Computed values

When substitutional I on the At site (I_At) in ThFr₂At₆ (space group Fm3̄m) (1-in-24 replacement) is calculated with SCAN+rVV10 (remark: doubtful: it includes the strain energy of another functional's geometry), the substitution energy is -0.39 eV.

When substitutional Mn on the Co site (Mn_Co) (site 1 of 2) in C14 Laves phase Co₂Ta (1-in-24 replacement) is calculated with DFT-r2SCAN, the substitution energy is 0.00 eV.